Simulation summary

At the r2SCAN-D4//ωB97X-D3(BJ) level, the gas-phase dissociative electron attachment e⁻ + Zr(MeCp)2(OMe) → Zr(MeCp)2 + OCH3⁻ (remark: not checked against measurements) shows a thermodynamic threshold energy at 0 K of 3.24 eV.

According to r2SCAN+rVV10, antipolar orthorhombic (Pbca) HfO2 with Al on 6.25% of the cation sites and compensating vacancies on 1.56% of the O sites (clamped to the polar phase's (001) plane at -3% biaxial strain, in its own lowest orientation, one quasi-random Hf30Al2O63 cell) (remark: not checked against measurements) has an energy difference from the polar Pca2_1 film, E − E_film(Pca2_1) of -69.9 meV per formula unit.

According to rev-vdW-DF2, the reaction MoF3* → MoF2* + F* on Mo(110) has a Mo-F separation at the saddle point for the dissociating bond of 2.26 Å, an absolute value of the transition-state imaginary frequency, frozen slab of 93 cm-1, a q_ads(TS), net Bader charge of -1.19 e and a zero-point energy contribution to the forward activation barrier of -0.03 eV.

According to PBEsol, Al/F co-substituted polar orthorhombic HfO2, Al at 12.5% of the cation sublattice and F at 6.25% of the anion sublattice (stress-free, one Hf28Al4O60F4 SQS, monodomain, 1 = long axis, 3 = polarization direction with fluorite as the nonpolar reference) (remark: not checked against measurements; a more distorted form of the stress-free polar phase is lower) has an elastic tensor component C11 of 278 GPa, an elastic tensor component C22 of 351 GPa, an elastic tensor component C33 of 371 GPa, an elastic tensor component C23 of 121 GPa, an elastic tensor component C13 of 75 GPa and an elastic tensor component C12 of 102 GPa.